A magnesium dopant on a gallium site next to a calcium dopant on a gallium site in wurtzite gallium nitride (charge -1, spin 1/2, about Cs symmetry, nucleus: Ga with 4 N at 1.90 to 1.97 Å, 3.43 Å from the atom with the most spin, mean of 2 alike) was studied in PBEsol on HSE06 geometries (remark: the isotropic part lacks core polarization), where its isotropic hyperfine parameter a(⁶⁹Ga) equals -9.02 MHz and its b(⁶⁹Ga) (axial hf term, A∥ = a + 2b) equals 0.31 MHz.

Within DD-PBE0 on HSE06 geometries, a titanium dopant on a gallium site next to a silicon dopant on a gallium site in beta-gallium oxide (C2/m, no. 12) (charge +1, spin 1/2, on the Ga site with 4 O at a mean 1.84 Å and the Ga site with 6 O at a mean 2.00 Å, about Cs symmetry, nucleus: Ga with 4 O at 1.83 to 1.87 Å, 3.46 Å from the atom with the most spin, mean of 2 alike) (remark: rough, as it's sensitive to the k-mesh; the isotropic part lacks core polarization) is found to have an isotropic hyperfine parameter a(⁶⁹Ga) of 5.02 MHz and a b(⁶⁹Ga) (axial hf term, A∥ = a + 2b) of 0.53 MHz.